Computed values

formula	system	functional	remark	C 1s binding energy (referenced to the vacuum level of the adsorbate-free surface, calibrated to one measured line) [eV]
hydroxylated hexagonal La2O3(0001) surface at a coverage of 10.0 OH nm⁻²	C atom (bonded to 3 H and C; one of 2 alike) of intact adsorbed iPrOH, adsorbed at an areal density of 0.83/nm²	PBEsol ΔSCF on r2SCAN+rVV10 geometries	its lab check passed, but had no case like this; one of several forms of this termination; the surface is metastable, as it has a lower form; a little less sure, as it converged slowly	289.08